Q: What does r²SCAN give for the complex formed by Mg substituting for Hf and N substituting for O in o-hafnium oxide (space group #29) (C1-symmetric defect at the 3-fold O site, q = +2)?
A: The average N–O bond length over 2 bonds to the defect N is 1.360 Å and the total spin moment m$_{spin}$ is 1 μ_B.